Simulation summary

We ran GGA-PBE on a two-dimensional crystal of TiSeTe (+2% uniaxial strain along the shortest lattice vector, other dimensions fixed) (remark: doubtful) and found that its work function is 5.0 eV.
When a two-dimensional crystal of CrBi$_{2}$S$_{2}$Te$_{2}$ (in-plane ε$_{xx}$ = ε$_{yy}$ = +3%) is calculated with GGA-PBEsol (remark: doubtful), the work function is 4.3 eV.
We ran r²SCAN on a two-dimensional structure of NbWTe₄ and found that its work function is 5.0 eV.
When a two-dimensional crystal of tantalum(IV) selenide (in-plane ε$_{xx}$ = ε$_{yy}$ = +1%) is calculated with GGA-PBEsol, the work function is 5.5 eV.
When a two-dimensional crystal of ferrous telluride is calculated with HSE (remark: doubtful: this k-mesh is coarse for a metal), the work function is 4.9 eV.
We ran GGA-PBEsol on a two-dimensional crystal of Ta$_{4}$MoS$_{10}$ and found that its work function is 5.9 eV.
We ran PBE+rVV10L on a two-dimensional crystal of SnGeS$_{2}$TeSe (uniaxially strained in-plane by +3%, normal to a shortest lattice vector) and found that its work function is 5.3 eV.
We ran r²SCAN on a two-dimensional crystal of TiSSe (uniaxially strained in-plane by -1.5%, normal to a shortest lattice vector) and found that its work function is 5.5 eV.
When a two-dimensional crystal of SnZrSe$_{2}$Te$_{2}$ is calculated with LDA (remark: doubtful), the work function is 5.5 eV.
When a two-dimensional crystal of NbSeTe (constrained to the MoSeTe lattice) is calculated with LDA (remark: doubtful), the work function is 5.5 eV.
We ran PW91 on a sheet of MoReSe4 (+0.75% biaxial strain in its plane) and found that its work function is 4.3 eV.